Computed values

With DFT-PBE, we obtain for Ta3VO10 (Pm) an average nearest-neighbor distance at the 5-coordinate V site of 1.875 Å.
Calculations on HfVO4 (Pc) with DFT-PBEsol yield an average nearest-neighbor distance at the 5-coordinate V site of 1.897 Å.